1. hexagonal Ta₅N₆(0001) on a hcp Tl(0001) substrate: r2SCAN+rVV10 interfacial work of separation 1.69 J/m^2, shortest interatomic distance across the interface 2.89 Å, contact potential difference (CPD) 0.24 eV